First-principles data

Formula, Symmetry, Method, Unit cell dimension a [Å], Length of lattice vector b [Å], Unit-cell parameter c [Å], Theoretical density [g/cm³], Mean NN distance [Å], Shortest bond length from Ge to its first coordination sphere [Å]
ordered Ge₀.₅Si₀.₅O₂, "C222₁, no. 20", DFT-PBEsol, 7.042, 7.046, 6.997, 3.151, 1.660, 1.759